DFT results

Au$_2$Ag$_6$Sb (gold silver antimonide) (Immm, No. 71) / HISS / calculated band gap: 0.00 eV
MgCd$_5$SeTe$_5$ (Pm, No. 6), Br substituting for Se (Br$_{\mathrm{Se}}$), substituted fraction x = 1/4 / DFT (LDA) (remark: doubtful: it includes the strain energy of another functional's geometry) / substitution energy: 0.47 eV
PdAu$_2$In$_3$Sn intermetallic (P$\bar{1}$, No. 2) / DFT (r2SCAN) (remark: doubtful: it includes the strain energy of another functional's geometry) / formation energy: -0.29 eV/atom
SrRu$_2$GeAs(100) surface (I4mm, No. 107), thickness t = 8.5 Å / MS-PBEl / density of states within about 0.2 eV of the Fermi level: 0.743 states/eV per atom